DFT results

Crystal & System & Method & Remark & ΔE$_{seg}$ (bulk Cu substitutional reference, negative = exothermic segregation) [eV] \\
\hline
solute Bi atom at the (111) pure twist boundary (Σ7 CSL) in fcc Cu & solute at the Cu site with the most free volume, 1 atom per 1.16 nm² & r2SCAN & this method missed its lab check & -0.53 \\